First-principles data

Within HSE06 at r²SCAN's lattice, Te on Si's site next to interstitial O in diamond cubic Si (Fd-3m) (charge 0, Cs symmetry, local vibrational mode: the highest of 2, an asymmetric Si-O-Si stretch) is found to have a harmonic wavenumber (64-site cell, one k-point) of 1123 cm-1.